Simulation summary

* β-Si3N4(0001) with 6.0 NH2 and 6.0 NH per nm², C atom (in a molecule with no bond to the surface; bonded to H, C and 2 Co) of intact adsorbed dicobalt hexacarbonyl tert-butylacetylene, coverage 0.67 per nm²: r²SCAN+rVV10 bond length C-H 1.08 Å, bond length C-C 1.34 Å, bond length C-Co 1.95 Å, height above the adsorbate-free surface's top heavy atom 2.3 Å